According to r2SCAN shifted to the HSE06 gap, NaScSe2O6 [Pnma] has a refractive index in the long-wavelength limit of 1.82, a high-frequency dielectric constant of 3.32, a RI at 589 nm of 1.86, a Δn (long-wavelength limit) of 0.110, a birefringence (λ = 589 nm) of 0.120 and an Abbe number of 36. At the DFT (r2SCAN) level, MgAg2F8 [P21/c] shows a shear modulus of 18.3 GPa, a modulus of elasticity of 46.2 GPa, a lateral contraction ratio ν of 0.27, a mass per unit volume of 4.45 g cm⁻³, a B of 31.4 GPa and a universal anisotropy index (5G_V/G_R + K_V/K_R − 6) of 2.6. According to r2SCAN+U shifted to the HSE06 gap, FeP2O7 [Cc] has a calculated absorption onset relative to the band gap of 0.04 eV, a photon energy hν at the 10 per micron onset of direct absorption of 2.26 eV, a direct absorption coefficient at 589 nm of 0.00 per μm and an ideal solar cell efficiency for a 0.5 μm thick absorber with direct absorption only of 18.2 %. At the DFT (r2SCAN) level, InAu3Sc2 [P-3m1] shows a σ_abs/V for a small spherical nanoparticle in water at λ = 400–700 nm of 20 μm²/μm³ and a σ_abs/V for a small spherical nanoparticle in water at λ = 700–1350 nm of 5.3 μm²/μm³. According to DFT (r2SCAN), InO(OH) [Pmn21] has a n(H 1s) per atom summed over filled states of 0.3 and a hydrogen 1s band centre (filled states only, valence band top at zero) of -5.47 eV. At the r2SCAN+rVV10 level, SrHfBi2 [R-3m] shows a D(E_F) with spin-orbit interaction of 0.23 per eV per atom. At the DFT (r2SCAN) level, GaAu2Ti3 [P4/mmm] shows a Ti spin moment magnitude (with SOC) of 0.75 μB and a total spin moment M_spin with spin–orbit coupling (SOC) of 0.74 μB per formula unit. At the DFT (r2SCAN) level, AlZn3Pt2Li2 [P-4m2] shows a Pt 5d partial density of states at the Fermi level per eV per Pt atom of 0.20, a Zn 3d partial density of states at the Fermi level per eV per Zn atom of 0.008 and an Al 3p partial density of states at the Fermi level per eV per Al atom of 0.50. At the DFT (r2SCAN) level, Ni2Zn11 [I-43m] (remark: metallic, and in good metals electrons carry most of the heat) shows an electronic contribution to the thermal conductivity at 300 K (Wiedemann–Franz law) of 83 W/(m·K), a Pugh's ductility index (B/G) of 2.14, a longitudinal sound velocity of 4.87 km s⁻¹, a shear sound velocity of 2.61 km s⁻¹, an average sound velocity of 2.92 km s⁻¹, a θ_Debye of 368 K and a minimum lattice thermal conductivity of 1.0 W/(m·K). According to DFT (r2SCAN), ZnY2Ge2 [C2/m] has a mean net atomic charge of Y from Bader analysis of 1.53 e, a mean net atomic charge of Zn from Bader analysis of -0.23 e and a mean net atomic charge of Ge from Bader analysis of -1.42 e. According to r2SCAN+U, Fe3ZnCa4Si8O24 [P2] has a spin splitting between the valence band edges of 0.11 eV and an opposite-spin CBM relative to the overall CBM of 0.05 eV. According to DFT (r2SCAN), RaGaAlO4 [P321] has an electron effective mass of 0.39 m_e.